Computed values

r²SCAN run on CaLa2SnO (P4/mmm), neutral Ca vacancy, 30-atom cell finished: mean outward shift of the defect site's first shell of neighbours = 0.190 Å, largest shift of a host atom = 0.352 Å